Calculated properties

Task: estimate the r²SCAN on r²SCAN+rVV10 geometries result for one H2O molecule in OSG (SiCOH) with two methyl groups per three Si atoms (modeled as Si27C18O45H54) (at the bottleneck of one simulation cell, centered 2.19 Å from the nearest atom of the unperturbed glass, shortest guest–host contact H···H 2.23 Å) (remark: not checked against measurements; the glass is a bond-switching model; a lower path may be missing; the top is approximate, as no saddle converged).
Answer: permeation barrier (highest point on the lowest-barrier path through the glass, relative to the free gas) -0.11 eV and diffusion activation energy ED (maximum along the most favourable pathway through the glass, measured from the most stable site) 0.22 eV